WGeSi in I4mm, -2.4% strain applied along the [110] axis by DFT-PBE => average volume per atom 14.3 Å^3/atom
LiIrZn₂ in Fm-3m by MACE-MPA-0 (machine-learned potential) => E_form -0.33 eV per atom
MoS2, sheet by DFT-PBE => ionization potential (IP) 5.97 eV
Pt₃Se₄Te₂ in P3m1, -1% equibiaxial strain in (0001) by r²SCAN+rVV10 => DOS within ~0.2 eV of EF 0.288 states/eV per atom
Cu₂ScAlO₄ in P-6m2, +1.5% equibiaxial strain in (11-20) by DFT-PBEsol => total energy per atom referenced to zero strain 5.662 meV atom⁻¹, half-trace of the in-plane stress tensor (compression negative) 5.521 GPa
GeTeO₄ in Cmmm by SevenNet-l3i5 (machine-learned potential) => average volume per atom 12.1 Å^3/atom
AlGaPAs in Pmc2₁, external pressure of 1 GPa by DFT-PBEsol (remark: doubtful) => static dielectric constant κ 12.2
PtNiGe2 in Pmc21, -3% uniaxial strain along [001] by PET-OMat-S (machine-learned potential) => average volume per atom 15.2 Å^3/atom